Simulation summary

[r²SCAN] CsCl-type RuAl(110) with a flat, clean surface, 101 Å² surface cell: relaxation of the surface layer spacing d_12 (positive if it expands) = -1.0 %
[PBEsol ΔSCF on r2SCAN+rVV10 geometries] OH/H-terminated Si(100)-(2×1) (one of each per dimer, all OH on the same side of the dimer row), Cl atom (bonded to Si of the surface; one of 2 alike) of reacted Cl2 (split into 2 × Cl (on Si)), areal coverage of 0.85 per square nanometer (remark: not checked against measurements; other products may be lower): Cl 2p3/2 core-level shift with respect to Cl bound to another Cl in gaseous Cl₂ = -4.17 eV
[HISS] H interstitial in amorphous In-Ga-Zn-O (In:Ga:Zn = 2:3:1), electron chemical potential at the CBM, ½H₂ as the reservoir (remark: a learned potential made the glass; the activation energy is too high, to judge by measurements): σ over samples of min E_f + E_m (long-range), charge +1 = 0.14 eV
[PBEsol + Landauer transport] H-decorated (112̄4)[11̄00] symmetric tilt grain boundary in hcp Ru, interstitial solute, areal density 1.55 nm⁻² (remark: the same calculation in r2SCAN missed its lab check on pure metals' clean boundaries; may not be converged): solute-induced increase in specific grain boundary resistance = -0.023 fΩ m², specific resistance (resistance × area) = 0.719 fΩ m², mean electron reflectance = 55.8 %, area-normalised Landauer conductance, G/A = 0.7756 ×10¹⁵ S/m²
[r2SCAN ΔSCF on r2SCAN+rVV10 geometries] hydroxylated wurtzite ZnO(0001) (5.6 bridging OH/nm²), C atom (in C6H18N3Zr; bonded to 3 H and N; one of 6 alike) of the adsorbed product of the step O-H* + Zr(NMe2)4 → O-Zr(NMe2)3* + HNMe2, areal coverage of 0.92 per square nanometer (remark: not checked against measurements; the slab has an unscreened polarization field; the product may have lower forms): change in C 1s binding energy from that of C bonded to 3 H and N in tetrakis(dimethylamino)zirconium vapour = -2.34 eV, initial-state term of the C 1s BE shift against C bonded to 3 H and N in tetrakis(dimethylamido)zirconium(IV) vapour = -1.09 eV, final-state (screening) part of the C 1s shift (relative to C bonded to 3 H and N in gaseous Zr(NMe2)4) = -1.25 eV
[optB88-vdW//r2SCAN+rVV10] clean Mo(110), Mo(CO)6 adsorbed on a full inhibitor layer of pyridine (bound by pyridine → C5H4N* + ½ H2; 4.6 per nm²), less one molecule per cell,, supercell area of 1.54 nm² (remark: not checked against measurements; it binds more strongly between the inhibitors): energy change on adsorption of the intact molecule (negative if bound) = -0.58 eV
[transition-state theory on optB88-vdW//r2SCAN+rVV10] bare TiN(100), reaction MoOCl4 → MoOCl3* + Cl* at a full inhibitor layer of acetylacetone (enol) (bound by Hacac → C5H7O2* + ½ H2; 3.4 per nm²), 1.78 nm² cell, gas at 10 Pa (remark: not checked against measurements; a product has no bond to the surface, and might desorb; each molecule is taken to wait as the bound ion; its electronic state is in doubt; with estimated vibrations): log10 of the reverse rate constant in s⁻¹ at 400 °C = 4.0
[PBEsol on HSE06 geometries] InGaZnO₄ (P2/m, no. 10), Mn_Ga, Ga and Zn ordered in rows, charge +1, spin 3/2, about Cs symmetry, nucleus: In with 6 O at 2.13 to 2.26 Å, 3.62 Å from the atom with the most spin, mean of 2 alike: local spin population from Voronoi analysis = 0.004 electrons